First-principles data

Calculations on Zr on Lu's site in Lu2WO6 in P2/c (site 4g at 0.3 0.32 0.92, in the growth that favours it most) with r²SCAN with HSE06 band edges (remark: further charges may be stable) yield a formation energy with Fermi level in mid gap of -1.23 eV.
With r²SCAN+U, we obtain for the Ba2FeO4 (011) surface in P21/c (O termination above BaO2) a moment within spheres of topmost atoms (Fe) of 3.01 μB.
With r²SCAN+rVV10, we obtain for the Ga2AlSb3 (116) surface in I-4m2 (Ga2AlSb3 termination above Ga2AlSb3) an outer atoms move out from slab middle (Ga) of -0.51 Å, an outer atoms move out from slab middle (Sb) of 0.27 Å and an outer atoms move out from slab middle (Al) of -0.51 Å.
With r2SCAN meta-GGA, we obtain for the (010) surface of Bi2Ga4O9 in Pbam (ending in Bi (out of BiGa) over 2 O, Ga (out of BiGa), O, O, Ga2O, O, O, BiGa, 2 O, 2 O, BiGa and O) a filled surface states above valence top of 0.35 eV and a tensile surface stress averaged over directions of 1.4 N/m.
With r²SCAN+rVV10, we obtain for the Cu2MgSiTe3S (001) surface in Cm (half a layer of Cu termination above 2 Te and, on the other side, half a layer of Cu termination above Te) a mean surface energy of 0.46 J/m² and a mean tensile surface stress averaged over directions of 0.0 N/m.
With r2SCAN meta-GGA, we obtain for Hf on Zr's site next to N on O's site in monoclinic ZrO2 in P21/c a metastable transition level above valence band (+4/+3) of 0.81 eV, a metastable transition level above valence band (+3/+2) of 0.50 eV, a metastable transition level above valence band (+2/+1) of 1.52 eV, a metastable transition level above valence band (+1/0) of 0.81 eV and a metastable transition level above valence band (0/-1) of 0.88 eV.
Calculations on the In3AlSb4 (101) surface in I-42m (In termination above Sb) with r²SCAN+rVV10 yield a work function of 4.8 eV.
With HSE06 hybrid DFT, we obtain for the H interstitial in CaCuN in P42/mmc a transition level above valence band (+1/-1) of 1.12 eV and a transition level below conduction band (+1/-1) of 0.26 eV.
With r²SCAN+rVV10 with HSE06 band edges, we obtain for K on Ag's site in K3Ag3As2 in R-3m a transition level above valence band (+1/0) of 0.25 eV and a transition level below conduction band (+1/0) of 1.39 eV.
Calculations on a Mg dopant on an In site in InAlN2 in Pmc21 with r²SCAN with HSE06 band edges (remark: further charges may be stable) yield a transition level above valence band (0/-1) of 0.58 eV and a transition level below conduction band (0/-1) of 1.92 eV.
With r2SCAN meta-GGA, we obtain for the CsCl-type ZrPd (100) surface (half a layer of Pd termination above Zr) a surface energy of 1.7 J/m2.
Calculations on a substitutionally disordered alloy of PbxIr1−xO2 (x = 0.25) in P42/mnm with r2SCAN meta-GGA yield an energy of formation of -0.9 eV/atom.
Calculations on the (10-10) surface of LaInTeO6 in P-31c (ending in In (out of InTeO2) over 2 O, TeO2 (out of InTeO2) and 2 O, from the bulk band edges) with r2SCAN meta-GGA yield an electron affinity of 2.8 eV.
With r²SCAN+U, we obtain for K2NiF4-type Sr2FeO4 a nearest neighbours (Fe–O) of 1.93 Å and a nearest neighbours (Sr–O) of 2.49 Å.
With r²SCAN with HSE06 band edges, we obtain for a Ga dopant on a Ge site in orthorhombic dicalcium germanide (under the most favorable growth conditions for the defect) a formation energy with Fermi level in mid gap of 0.22 eV.
Calculations on the H interstitial in RbTmP4O12 in P21/c with r²SCAN with HSE06 band edges (remark: 4f levels left out) yield a transition level above valence band (+1/-1) of 4.35 eV and a transition level below conduction band (+1/-1) of 3.23 eV.
With r²SCAN+rVV10, we obtain for the KBiP2S7 (100) surface in P21/c (KS2 termination above S, from the bulk band edges) an electron affinity of 3.1 eV.
Calculations on the Cu2InAlS4 (001) surface in I-42m (half a layer of Cu termination above 2 S, from the bulk band edges) with HSE06 hybrid DFT yield an ionization energy of 5.5 eV.
With r²SCAN with HSE06 band edges, we obtain for a Fe dopant on a Mg site in Mg5SeS4 in I4/mmm (2a position with (x, y, z) = (0, 0, 0)) a transition level above valence band (+2/+1) of 0.20 eV, a transition level below conduction band (+2/+1) of 3.32 eV, a transition level above valence band (+1/0) of 1.23 eV, a transition level below conduction band (+1/0) of 2.28 eV, a transition level above valence band (0/-1) of 3.04 eV and a transition level below conduction band (0/-1) of 0.47 eV.
With r²SCAN with HSE06 band edges, we obtain for a Br dopant on a S site in BiAl2S4 in P4/nnc a unpaired electrons (charge +1) of 0.00, a unpaired electrons (charge 0) of 1 and a unpaired electrons (charge -1) of 0.00.
Calculations on the (0001) surface of delafossite AgRhO2 in R-3m (ending in Ag over O, from the bulk band edges) with HSE06 hybrid DFT yield an electron affinity of 3.3 eV.
Calculations on RbNbOBr4 in C2 with r²SCAN+rVV10 yield a layer thickness between outermost nuclei of 3.62 Å, a layer spacing in the crystal of 6.22 Å and a shortest contact between layers of 3.71 Å.
Calculations on I on Te's site in Al2Te5 in C2/m (site 4i at 0.41 0 0.12, in the growth that favours it most) with r²SCAN+rVV10 with HSE06 band edges (remark: further charges may be stable) yield a formation energy with Fermi level at valence band top (charge +1) of 0.27 eV and a formation energy with Fermi level at valence band top (charge -1) of 2.50 eV.
Calculations on the (10-11) surface of Ca4RuO6 in R-3c (ending in O over 2 Ca, from the bulk band edges) with r2SCAN meta-GGA yield an electron affinity of 2.0 eV.
With r2SCAN meta-GGA, we obtain for the GdNiIn2 (001) surface in Cmcm (In termination above GdNi) a tensile surface stress averaged over directions of 1.9 N/m.
With r²SCAN with HSE06 band edges, we obtain for a Sc self-interstitial in ScWN3 in P21/m (remark: further charges may be stable) a unpaired electrons (charge +3) of 0.00, a unpaired electrons (charge +2) of 1 and a unpaired electrons (charge +1) of 0.00.
With PBE0, we obtain for Nb on Sn's site next to a vacancy of Sn in rutile SnO2 in P42/mnm (remark: Nb_Sn–v_Sn(+1) can rearrange into a lower defect; the host may rearrange around Nb_Sn–v_Sn(+1); the host may rearrange around Nb_Sn–v_Sn(0); Nb_Sn–v_Sn can rearrange into a lower defect) a transition level above valence band (+1/0) of 1.71 eV.
With r²SCAN+rVV10, we obtain for a self-trapped electron polaron in In3AsSe3 in Cm (remark: no self-trapped carrier was found) a trapping energy of 0.00 eV.
With r²SCAN+rVV10, we obtain for the Ba3Mg2Sb4 (11-2) surface in C2/m (Mg termination above Sb) an outer atoms move out from slab middle (Mg) of -0.38 Å.
With r²SCAN with HSE06 band edges, we obtain for an Al dopant on a Si site in BaSi2O2N2 in Pbcn (remark: further charges may be stable) a transition level above valence band (0/-1) of 1.08 eV and a transition level below conduction band (0/-1) of 3.36 eV.
Calculations on Ga diffusing interstitially in TiO2 (titanium dioxide) in P42/mnm (rutile, 3+ charge state) with HSE06 hybrid DFT yield a migration barrier (along [0 0 1]) of 0.18 eV.
Calculations on MgAl2S4 (magnesium thioaluminate) in R-3m with r²SCAN+rVV10 with HSE06 band edges yield a p type limit above valence band of 1.12 eV and a n type limit below conduction band of 0.66 eV.